Computed values

[rev-vdW-DF2] P on graphene (one adsorbed atom) (remark: not checked against measurements; functionals disagree on its spin): adsorption energy from the free atom (negative if bound) = -0.157 eV
[r2SCAN+rVV10] H-covered Si(110) surface, loss peak (mostly the Si-H stretch of SiH bonded to Ge and two Si) in the infrared difference spectrum (after less before, reacting groups only, field normal to the surface, 20 cm-1 line width) of the step H* + H* → H2(g) (at two bonded surface atoms (Si-H and Ge-H)), cell area 1.3 nm² (remark: not checked against measurements; this method's intensities are noisy on Si and Ge, and weak ones by twofold or more; the product may have lower forms): infrared intensity lost (per cell, as that of one line of the same height) = 23 km/mol
[transition-state theory on rev-vdW-DF2//r2SCAN+rVV10] bare Mo(110) slab, reaction MoO2Cl2 → MoOCl2* + O* at a full inhibitor layer of N,N-dimethylaniline (bound by PhNMe2 → C8H10N* + ½ H2; 2.0 per nm²), 1.54 nm² periodic slab, gas held at 10 Pa (remark: not checked against measurements; an unconfirmed saddle; the product can fall back, so it assumes a further step that takes 1 s; with estimated vibrations): log10 of the net rate per site in s⁻¹, ignoring competing reactions (250 °C) = -4.6, log10 of the net rate per site in s⁻¹, ignoring competing reactions (400 °C) = -3.6, log10 of the net rate per site in s⁻¹, ignoring competing reactions (550 °C) = -3.0
[HSE06 (relaxed in HSE06) + transition-state theory with r2SCAN prefactors] interstitial H in amorphous InGaZnO4 (cooled at 3 K/ps), 168-atom sample no. 7 (remark: a learned potential made the glass; the activation energy is too high, to judge by measurements): activation energy of the defect's diffusivity (charge +1, 100 to 400 °C) = 0.99 eV, log10 of the diffusivity's Arrhenius prefactor in cm²/s (charge +1, 100 to 400 °C) = -1.5